{"formula": "Mo-Ru-Al compound Mo2RuAl5", "sg": "P4/mmm", "case": "substitutional Ag impurity at the Ru site, 1/4 substitution", "xc": "PET-OMat-S (machine-learned potential)", "substitution energy [eV]": 0.22}
{"formula": "Ba-Y-Ru compound BaY3Ru", "sg": "Pmma", "xc": "HSE06", "calculated electronic band gap [eV]": 0.00}